DFT results

| Formula | Space group | Theory | Remark | Highest Γ-point phonon frequency [cm-1] |
|---|---|---|---|---|
| cubic Ir$_3$In | Pm$\bar{3}$m, No. 221 | PBEsol | without LO-TO splitting | 205 |
| tetragonal MgCo$_2$B$_2$ | I4/mmm, No. 139 | MACE-MPA-0 (machine-learned potential) | without LO-TO splitting | 518 |